DFT results

With r2SCAN+rVV10, we obtain for the (10-10) surface of Cd2SeS (space group P3m1) (CdSe termination above CdS and, on the other side, CdS termination above CdSe) a surface energy averaged over both terminations of 0.47 J/m2, an occupied surface-state level above the bulk VBM of 0.13 eV and an average of the principal surface stresses (mean of both faces, tension positive) of 0.1 N/m.